Calculated properties

rhombohedral GaAl6Sb4As3 [R3m, rhombohedral] was studied in r²SCAN, where its volume equals 26.5 Å^3/atom.